{"formula": "zirconium disulfide (0001) [P-3m1] with a gallium antimonide (100) [F-43m] overlayer", "xc": "r2SCAN+rVV10", "interfacial work of separation [J/m²]": 0.32, "minimum distance across the interface d_min [Å]": 2.46, "interfacial dipole energy [eV]": -0.82}
{"formula": "largely disordered AlZr/alumina interface, with 7 interfacial O atoms per nm²", "xc": "DFT (r2SCAN)", "remark": "a learned potential made the glass", "work function of the separated electrode [eV]": 3.699}
{"formula": "iron(100) [Im-3m] with a tantalum diboride (10-12) [P6/mmm] overlayer", "xc": "r2SCAN+rVV10", "interfacial work of separation [J/m²]": 4.28, "minimum distance across the interface d_min [Å]": 2.02, "work function of TaB2 minus that of Fe [eV]": 0.29}
{"formula": "film of beryllium silicon nitride (100) [Pna2_1] on ditellurium pentoxide (10-1) [P2_1]", "xc": "r2SCAN+rVV10 with HSE06 band edges", "VBO (BeSiN2 relative to Te2O5) [eV]": 0.72, "CBO (BeSiN2 relative to Te2O5) [eV]": 3.89}
{"formula": "silicon carbide (110) [F-43m] with an yttrium chromite (100) [Pnma] overlayer", "xc": "r2SCAN+rVV10", "interfacial work of separation [J/m²]": 3.54, "minimum distance across the interface d_min [Å]": 1.67, "interfacial dipole energy [eV]": -1.91}
{"formula": "monolayer h-BN in contact with osmium(0001)", "xc": "r2SCAN+rVV10 with HSE06 band edges", "n-type SBH [eV]": 3.515, "p-type SBH [eV]": 2.106}
{"formula": "cobalt distannide in contact with 3C-SiC(110)", "xc": "r2SCAN with HSE06 band edges", "remark": "this method failed its lab check", "n-type SBH [eV]": 0.62, "p-type SBH [eV]": 1.60}
{"formula": "film of platinum diphosphide (100) [Pa-3] on germanium(100) [Fd-3m]", "xc": "r2SCAN+rVV10 with HSE06 band edges", "VBO (PtP2 relative to Ge) [eV]": -0.67, "CBO (PtP2 relative to Ge) [eV]": 0.42}
{"formula": "HfNI on Mo0.5W0.5Se2", "xc": "HSE06 with r2SCAN's spin-orbit shift", "computed E_g(Mo0.5W0.5Se2) [eV]": 1.759, "computed E_g(HfNI) [eV]": 1.367}
{"formula": "Fm-3m DyH2(111) on I-43d Cu15Si4(110)", "xc": "r2SCAN+rVV10", "interfacial work of separation [J/m²]": 2.25, "minimum distance across the interface d_min [Å]": 1.62, "work function of DyH2 minus that of Cu15Si4 [eV]": -1.48}
{"formula": "MgN0.26O0.61 deposited on gallium nitride", "xc": "DFT (r2SCAN)", "remark": "a learned potential made the glass", "dielectric film density [g/cc]": 2.766, "gate dielectric optical permittivity ε_opt": 3.708}
{"formula": "vanadium diboride in contact with cadmium sulfide (0001)", "xc": "r2SCAN with HSE06 band edges", "remark": "this method failed its lab check", "n-type SBH [eV]": -0.09, "p-type SBH [eV]": 2.25}
{"formula": "Pnma SrH2(100) on C2/m As2Te3(001)", "xc": "r2SCAN+rVV10", "interfacial work of separation [J/m²]": 0.71, "minimum distance across the interface d_min [Å]": 1.61, "interfacial dipole energy [eV]": -0.91}
{"formula": "B0.8Ge0.2O1.6 deposited on silicon", "xc": "DFT (r2SCAN)", "remark": "a learned potential made the glass; this method failed its lab check", "dielectric film density [g/cc]": 2.044, "gate dielectric optical permittivity ε_opt": 2.059}
{"formula": "film of copper(I) bromide (100) [F-43m] on InGaN2(100) [Pmc2_1] [wurtzite (11-20)]", "xc": "r2SCAN+rVV10 with HSE06 band edges", "VBO (CuBr relative to InGaN2) [eV]": 0.04, "CBO (CuBr relative to InGaN2) [eV]": 0.63}
{"formula": "tungsten trioxide (001) covered by zinc(0001)", "xc": "r2SCAN+rVV10", "interfacial distance [Å]": 2.18}